DFT results

* HfZr2N (Cmc21): r²SCAN charge-current spin polarization Pj (majority spin positive) 0.00 %, minimum plasma frequency over all directions 1.61 eV, plasma frequency maximized over polarization directions 3.26 eV, electron mean free path–resistivity product λρ_0 22.7 10⁻¹⁶ Ω m², ρ0λ along the optimal transport axis 16.3 10⁻¹⁶ Ω m², resistivity × electron MFP, worst axis 45.7 10⁻¹⁶ Ω m²
* Ti2TaC3 (P-3m1): r²SCAN hyperbolic bandwidth 0.00 eV, C*ab 6, lightness in CIE L*a*b* colour space 69, CIE a* -3, b* component in CIE L*a*b* color space -6, smallest principal value of ħω_p 5.35 eV
* KBaLaWO6 (F-43m): HSE volume 15.8 Å³ per atom
* TmMg3Au2(10-12) surface (P-62m): r²SCAN surface energy 1.12 J/m²
* BeZnSn2As4 (I-4), (211) surface: r²SCAN surface energy 0.74 J/m²
* Bi2MnScO6 (C2/c): r²SCAN phonon mean free path at 50% cumulative lattice thermal conductivity at 300 K (BTE, r2SCAN) 14.3 nm, four-phonon scattering rate of heat-carrying phonons normalized to their total rate at 300 K (Boltzmann equation, r2SCAN functional) 14.5 %
* cubic Laves phase SrPt2: r²SCAN intermediate-to-maximum principal plasma frequency ratio 1, flat-surface solar absorptance 40 %, T_vis (daylight, 10 nm thick film) 27 %, plasmonic figure of merit −ε′/ε″ at 633 nm 0.48, reflectance at 633 nm 64 %, reflectivity difference ΔR between polarisations at λ = 633 nm 0 points
* Tb2OSeF2 (P63/m): r²SCAN density ρ 7.76 g/cc, E_hull (compound itself excluded from the hull) -10 meV atom⁻¹
* YCuIn2 (I4/mmm): r²SCAN intrinsic resistivity at 300 K 16.0 uOhm cm
* MgGa2SiN4 (I-42m): r²SCAN ion-clamped dielectric constant (r²SCAN) 4.79
* MgNi2O3(O2) (Cmcm), (010) facet: r²SCAN surface energy 0.43 J/m²
* GdTa7O19 (P-6c2), (10-14) surface: r²SCAN surface energy 1.53 J/m²
* Ga2SnTe (I-42d): r²SCAN κL along a at 300 K (BTE, r2SCAN) 9.19 W m⁻¹ K⁻¹, κph(300 K) parallel to b from the Peierls–Boltzmann equation at the r²SCAN level 9.19 W m⁻¹ K⁻¹, lattice contribution to the c-axis thermal conductivity at 300 K from Boltzmann transport theory at the r2SCAN level 8.18 W m⁻¹ K⁻¹, phonon mean free path at 50% cumulative lattice thermal conductivity at 300 K (BTE, r2SCAN) 155.2 nm, average lattice thermal conductivity κL at 300 K without isotope scattering (Boltzmann transport equation, r2SCAN) 9.02 W m⁻¹ K⁻¹, four-phonon scattering rate of heat-carrying phonons normalized to their total rate at 300 K (Boltzmann equation, r2SCAN functional) 12.5 %
* anatase-type zirconia(213) surface (I41/amd): r²SCAN surface energy 1.22 J/m²; vs observed: ZrO2 (monoclinic, P21/c): mean surface energy = 2.9 J/m² (surface enthalpy, hydrated surface, averaged over facets, calorimetry on nanoparticles)
* Sc2GeTe4 (C2/m), temperature: 300, bands: hse06, carriers: holes, doping: 19: strained cells' levels (r²SCAN, without spin-orbit coupling) valence-band deformation potential 1.4 eV
* O-form phosphorus pentoxide: HSE theoretical VBM–CBM gap 7.63 eV; vs observed: P2O5 (amorphous): optical gap = 8.6 eV (UV absorption edge)